According to DFT-r2SCAN, interstitially incorporated Rb in amorphous Si3N4 (defect charge +1, ensemble average over cells) (remark: a learned potential made the glass) has a q_Bader(Rb) at the migration saddle of 0.74 e, a total magnetization at the diffusion saddle point of 0 μ_B, a distance from Rb to its nearest atom at the transition state of migration of 2.48 Å and a strain energy of the amorphous host at the migration saddle point of 5.62 eV.